formula & space group & theory & remark & highest phonon wavenumber at q = 0 (without LO–TO splitting) [1/cm] \\
\hline
CuF$_3$ & P6$_3$22 & r²SCAN & without LO-TO splitting & 537 \\